Calculated properties

compound, space group, case, method, remark, EA [eV]
tetragonal Pb3SnO4, No. 107, "sheet, 1-layer-thick film", HSE06@PBE, doubtful, 1.70